TiRhCu4 in F-43m, neutral Rh vacancy, 24-atom cell | LDA | density of states within about 0.4 eV of the Fermi energy: 0.618 states/eV per atom
HfTi$_{2}$Al$_{2}$ in No. 127 | r2SCAN | heat of formation: -0.35 eV atom⁻¹
Zn$_{5}$SSe$_{3}$Te in No. 160 | Stillinger-Weber (force field) | VRH shear modulus G: 33.18 GPa | Hill Young's modulus E$_{H}$: 87.55 GPa | C$_{11}$: 144.7 GPa | C$_{12}$: 66.94 GPa | C$_{13}$: 50.05 GPa | C$_{33}$: 113.0 GPa
Nb$_{2}$ZnAl$_{3}$(10-10) surface in No. 194, 13.3 Å thick film | r2SCAN | E$_{surf}$: 2.01 J/m^2
In$_{5}$AlP$_{5}$Sb in No. 156, Si$_{\mathrm{P}}$ defect (site 2 of 5), 1-in-15 replacement | r2SCAN+D3(BJ) | substitution energy: 1.68 eV
In$_{4}$Al$_{4}$Se$_{3}$S$_{5}$ in No. 6 | r2SCAN+rVV10 | calculated band gap E$_{g}$: 1.27 eV
KRuO3 in R-3m, (10-11) surface, 13.4 Å film | AM05 | work function: 2.87 eV
gallium niobate(010) surface in No. 30, 9.3 Å thick film | optPBE-vdW | calculated band gap E$_{g}$: 3.31 eV
MgZr$_{3}$Pt$_{2}$PdAl$_{2}$(010) surface in No. 38, 18.6 Å thick film | r2SCAN | density of states within about 0.2 eV of the Fermi energy: 0.621 states/eV per atom
HfTaVC$_{2}$ in No. 160, Si$_{\mathrm{C}}$ defect (next to 3 Ta and 3 V), 1-in-14 replacement | TM (remark: doubtful: it includes the strain energy of another functional's geometry) | substitution energy: 2.85 eV
AlB$_{7}$N$_{4}$P$_{4}$ in No. 8, 2D sheet, 2L | r2SCAN+D4 | density of states within about 0.2 eV of the Fermi energy: 0.048 states/eV per atom
Ca$_{3}$Ir$_{2}$B in No. 15, V$_{\mathrm{Ca}}$[0] defect (3-fold site), pure-element reservoirs, 24-atom supercell | PET-OMAD-S (machine-learned potential) | E$_{f}$: 2.35 eV
MnFe$_{4}$PtNi$_{2}$ in No. 8 | r2SCAN | density of states within about 0.2 eV of the Fermi energy: 0.700 states/eV per atom | spin polarisation of the electronic states near the Fermi level: -54.38 % | maximum spin magnetic moment on a single atom: 3.602 μB
Pb$_{2}$SO$_{4}$F$_{2}$(001) surface in No. 15, 4.1 Å thick film | MACE-MPA-0 (machine-learned potential) | E$_{surf}$: 0.24 J/m^2
1T-vanadium disulfide, Sn$_{\mathrm{V}}$ defect, 1-in-9 replacement | r2SCAN+D3(BJ) (remark: doubtful: it includes the strain energy of another functional's geometry) | substitution energy: 2.69 eV
Ge$_{2}$Te$_{3}$ in No. 162, 2D sheet, 4L | r2SCAN+rVV10 | density of states within about 0.2 eV of the Fermi energy: 0.349 states/eV per atom